First-principles data

Compound; Symmetry; System; Method; Remark; Result
(001)-oriented CoNi2 surface; Immm, no. 71; 11.0 Å thick layer; DFT-r2SCAN; -; "electronic DOS in a window of about ±0.2 eV centered on the Fermi energy 0.883 states/eV per atom; spin polarization around the Fermi energy -66.89 %; maximum spin magnetic moment on a single atom 1.944 Bohr magnetons"
Ge3Mg4O16Sn3; P3m1, no. 156; neutral O vacancy (next to 3 Ge and 1 Mg), 26-atom supercell, elemental reference states; DFT-HSE06; doubtful: it includes the strain energy of another functional's geometry; E_form 5.09 eV